Simulation summary

Si–Ge bond cleavage in SiH$_2$F-GeH$_3$ (a cluster model of SiGe) by OH⁻ in aqueous solution, 3 additional explicit H₂O, etchant at 1 mol L⁻¹, associative reaction path by ωB97M-V/C-PCM//B3LYP-D4 (remark: this method missed its lab check; rough, as its top isn't a saddle; ωB97M-V's barriers for Ge and SiGe are far above those from measured etch rates) → Gibbs energy barrier at 25 °C (largest rise from the reactants or any minimum reached first) 44.5 kJ/mol, log10 of the Eyring rate per bond in s⁻¹ (25 °C, 1 mol/L of etchant) 5.0
La(SH)⁻ + SH dissociation channel of gas-phase La(SH)$_2$⁻ by ωB97M-V//ωB97X-D3(BJ) (remark: not checked against measurements; a ground state's spin is unsure) → dissociation energy at 0 K 4.24 eV
amorphous In-Ga-Zn oxide (In:Ga:Zn = 2:1:1), Ga atom (bonded to 5 O; 2.51 Å from the defect) at an O vacancy holding one H (charge +1; as H on metal; the missing O was bonded to 1 In, 1 Ga and 1 Zn; nearest metals Zn at 1.7 Å, In at 2.1 Å, Ga at 2.5 Å, Ga at 3.0 Å and Zn at 3.6 Å) by LAK on r²SCAN geometries (remark: such values missed their lab check; a learned potential made the glass; includes a lasting rearrangement of the glass) → quadrupole coupling C_Q of ⁷¹Ga 11.9 MHz
clean TiN(100), reaction WF6 → WF5* + F* at a full inhibitor layer of aniline (bound by aniline → C6H6N* + ½ H2; 4.5 per nm²), less one molecule per cell,, 10 Pa gas pressure, 1.78 nm² cell by transition-state theory on optB88-vdW//r²SCAN+rVV10 (remark: not checked against measurements; from a constrained structure, not a true saddle; the rate leaves out the wait in a deeper state, so may be far too fast; the top may be a constrained point on the way into the layer; with estimated vibrations) → log10 of the reverse rate constant in s⁻¹ (400 °C) -7.5, log10 of the reaction probability per collision (400 °C) -0.5
4H-SiC (space group P6$_3$mc, hexagonal), chlorine on the carbon site (Cl$_{C}$), 4H polytype, charge 0, spin 1/2, on the hexagonal site of C, about Cs symmetry, nucleus: C with 4 Si at 1.88 to 1.89 Å, 4.38 Å from the atom with the most spin by r²SCAN on HSE06 geometries (remark: in a test radical the isotropic part was over 25% off the all-electron value) → isotropic ¹³C hyperfine coupling a 22.6 MHz, axial ¹³C hyperfine coupling b (A∥ = a + 2b) 1.58 MHz
reaction Ru(dmbd)* + O* → Ru(CH3C(CH)C(CH2)CH3)* + OH* on Ru(0001), dmbd: 2,3-dimethylbutadiene by harmonic transition-state theory on RPBE//rev-vdW-DF2 → log10 of the forward rate constant in s⁻¹ (200 °C, per site at unit coverages) -3.3, log10 of the forward rate constant in s⁻¹ (300 °C, per site at unit coverages) -0.5, log10 of the forward rate constant in s⁻¹ (400 °C, per site at unit coverages) 1.5, log10 of the backward rate constant in s⁻¹ (300 °C, per site at unit coverages) 8.7
amorphous HfO$_2$ with 6.7×10¹⁴ OH/cm², reaction O-H* + HfCp2Cl2 → O-Hf(C5H5)Cl2* + CpH (HfCp2Cl2 = dichlorobis(cyclopentadienyl)hafnium) at a full inhibitor layer of (dimethylamino)trimethylsilane (bound by SiMe3(NMe2) + H* → SiC3H9* + C2H7N; 2.5 per nm²), less one molecule per cell,, 10 Pa gas pressure, 1.19 nm² cell by transition-state theory on rev-vdW-DF2//r²SCAN+rVV10 (remark: not checked against measurements; from a constrained structure, not a true saddle; one patch of a glass that a learned potential made; other bonds change too; with estimated vibrations) → log10 of the net rate per site in s⁻¹, ignoring competing reactions (150 °C) -21.3, log10 of the net rate per site in s⁻¹, ignoring competing reactions (250 °C) -17.7, log10 of the net rate per site in s⁻¹, ignoring competing reactions (350 °C) -15.2
ZnF2(110), reaction Zn(NMe2)2* → Zn vacancy + Zn(NMe2)2(g) at a top Zn atom (originally bonded to 5 F), 1.65 nm² cell by RPBE//r²SCAN+rVV10 (remark: not checked against measurements; a state may be metastable) → desorption energy of the etch product 0.89 eV
ligand-exchange equilibrium [BF(OH)$_3$]⁻ + HF ⇌ [BF$_2$(OH)$_2$]⁻ + H$_2$O in water by ωB97M-V/SMD//B3LYP-D4 with 12 explicit outer waters (remark: not checked against measurements, and ωB97M-V/SMD's mean absolute error on binding constants is 1.8 log units) → log10 of the equilibrium constant at 25 °C 4.7, standard Gibbs energy of reaction at 25 °C -27.0 kJ/mol
electron-impact ion-pair formation from gas-phase H$_2$SO$_4$ yielding SO$_2$(OH)⁺ and OH⁻, parent molecule: sulfuric acid by B2GP-PLYP-D3(BJ)//ωB97X-D3(BJ) (remark: not checked against measurements) → thermochemical threshold energy at 0 K 11.55 eV
polar orthorhombic (Pca21) Hf0.5Zr0.5O2 with La on 12.5% of the cation sites and Ta on 12.5% of the cation sites, stress-free, one quasi-random Hf12Zr12La4Ta4O64 cell, single domain, axis 1 the long one and 3 along the polarization as counted from fluorite by DFT (PBEsol) (remark: not checked against measurements; the polar phase is strongly distorted) → piezoelectric constant d33,f of a clamped film (along c) -11.63 pm/V
alpha-Al$_2$O$_3$ (space group R$\bar{3}$c, rhombohedral), palladium on the aluminum site (Pd$_{Al}$), spin-polarized, total moment 1 μB at charge state 0 and 2 μB at charge state -1 by r²SCAN + one-dimensional multiphonon theory with HSE06 coupling (remark: the carrier changes its orbital on the way; from an extrapolated curve; other routes probably dominate; such values missed their lab check badly, and real capture can be far faster) → direct multiphonon capture cross-section at 300 K (hole capture at charge -1) 6.8e-20 cm²
low-density amorphous InGaZnO$_4$ (5.24 g/cm³), O atom (neighbours Ga at 1.85 Å (which has 4 O), Ga at 1.85 Å (3 O), In at 2.25 Å (6 O), In at 2.47 Å (6 O); 2.79 Å from the defect) at an O vacancy holding two H (charge 0; as two H on metals; the missing O was bonded to 2 Ga and 1 Zn; nearest metals Ga at 1.9 Å, Zn at 2.1 Å, Ga at 2.2 Å, In at 3.4 Å and Ga at 3.7 Å) by HSE06 on r²SCAN geometries (remark: such values missed their lab check; a learned potential made the glass) → quadrupole coupling C_Q of ¹⁷O -1.91 MHz, field-gradient asymmetry η 0.44
aqueous-phase splitting of the Ga(OH)$_2$(H$_2$O)-OZn(OH)(H$_2$O)$_2$ cluster at its Ga-O linkage by HCl (model for IGZO, ITO and other In, Ga, Zn or Sn oxides), 3 additional explicit water molecules, 1 M preassociated etchant, incoming ligand binds to the metal first by ωB97M-V/SMD//B3LYP-D4 (remark: this method missed its lab check; the change with temperature is unreliable; the metal has fewer neighbors than in many solids, so may react far more easily than its film; the metal may hold too few waters; ωB97M-V's barriers on metals are below measured ones; forms with a further bridge, which can be much lower, were left out) → Gibbs energy barrier at 80 °C (largest rise from the reactants or any minimum reached first) 37.2 kJ/mol, log10 of the Eyring rate per bond in s⁻¹ (80 °C, 1 mol/L of preassociated etchant) 7.4
Hf$_{0.5}$Zr$_{0.5}$O$_2$ in the tetragonal P42/nmc structure with Sc replacing 18.8% of the cations, charge-balanced by vacancies on 4.69% of the O sites, unstressed, disorder represented by a single Hf$_{13}$Zr$_{13}$Sc$_6$O$_{61}$ quasirandom cell by r²SCAN+rVV10 (remark: not checked against measurements; the tetragonal cell is distorted, and is tetragonal only on average; nearer to cubic than to tetragonal) → shortest edge of the pseudocubic cell 5.078 Å, middle edge of the pseudocubic cell 5.080 Å, longest edge of the pseudocubic cell 5.084 Å
gaseous Si(vinyl)4, name: tetravinylsilane by binary-encounter-Bethe (BEB) theory on Hartree-Fock orbitals with an ωB97M-V threshold (remark: not checked against measurements) → total electron-impact ionization cross section at 70 eV 22.2 Å², total electron-impact ionization cross section at 100 eV 21.4 Å², total electron-impact ionization cross section at 200 eV 16.7 Å², total electron-impact ionization cross section at 500 eV 9.68 Å², total electron-impact ionization cross section at 1000 eV 5.83 Å²
reaction MoHCp2* → MoCp2* + H* on Mo/Si-terminated tetragonal MoSi2(110) by RPBE//rev-vdW-DF2 (remark: this method puts whole depositions too far uphill) → reaction energy (each species adsorbed separately) -0.04 eV
the gas-phase dissociation WO(OH)2 → W(OH)2 + O by r²SCAN-D4//ωB97X-D3(BJ) (remark: not checked against measurements; a ground state's spin is unsure) → bond dissociation energy at 0 K 8.01 eV
β-ZrF$_4$ ($\bar{1}$11) surface, reaction Zr(CH3)2* + 2 F* → Zr vacancy + ZrF2(CH3)2(g) at a top Zr atom (originally bonded to 6 F), in-plane supercell area: 1.80 nm2 by rev-vdW-DF2//r²SCAN+rVV10 (remark: not checked against measurements) → desorption energy of the etch product 1.50 eV
hydroxylated (001) surface of anatase TiO$_2$ with 4.7 terminal OH groups per nm², O atom (in Cl2HOTi; bonded to H and Ti, and to Ti of the surface) of the adsorbed product of the step O-TiCl3* + H2O → O-TiCl2(OH)* + HCl (earlier: TiCl4 binds at O-H and loses Cl as HCl), 0.78 nm⁻² coverage by PBEsol ΔSCF on r²SCAN+rVV10 geometries (remark: not checked against measurements; the real surface's full reconstruction is left out; the product may have lower forms) → core-level O 1s binding-energy shift (relative to O bonded to 2 H in gaseous H2O) -2.36 eV
otherwise H-covered Si(001)-2×1, with its top two layers of Ge, reaction Cl* + H* → HCl(g) (recombinative desorption) at the two atoms of one dimer (Ge-Cl and Ge-H), 2.36 nm² simulation cell by HSE06-D3(BJ)//r²SCAN+rVV10 with a ωB97M-V cluster correction (remark: r2SCAN+rVV10 missed its lab check on barriers) → activation barrier 2.01 eV, reverse barrier (from the adsorbed products) 0.17 eV, overall barrier (largest rise from any state to a later one, desorption included) 2.16 eV
a free-standing (001) film of 4 cation layers cut from polar orthorhombic (Pca21) ZrO2, polar axis c, with 1 × (F⁻ added on the positive face and O replaced by F on the negative face) per 27 Å² cell by one-shot HSE06 on r²SCAN+rVV10 orbitals and geometries (remark: not checked against measurements) → surface energy (mean of both faces, relative to the crystal and free HF and H2O at 0 K) 0.9 J/m2, energy relative to the bulk monoclinic (P21/c) phase and free HF and H2O at 0 K 448.9 meV per cation, energy of the crystal that it was cut from relative to the bulk monoclinic (P21/c) phase 62.4 meV per cation
self-trapped holes (a peroxide at charge +2) in amorphous In-Ga-Zn oxide (In:Ga:Zn = 1:2:1), on atoms within a few Å of an O site at the top of the valence band, originally bonded to Ga at 1.78 Å, Zn at 1.96 Å, In at 2.02 Å by DD-PBE0 (remark: a learned potential made the glass; not checked against measurements, and a related check on crystals missed; one site in one model; includes a lasting rearrangement of the glass) → transition level below conduction band (+2/0) 2.20 eV, transition level above valence band (+2/0) 1.61 eV
encounter complex in the gas-phase protolytic reaction of Al(CH$_3$)$_3$ with HCOOH yielding Al(HCOO)(CH$_3$)$_2$ and CH$_4$, multiplicity: singlet by PBE0-D3(BJ)//ωB97X-D3(BJ) (remark: not checked against measurements) → enthalpy at 298 K relative to the separated reactants -82.0 kJ/mol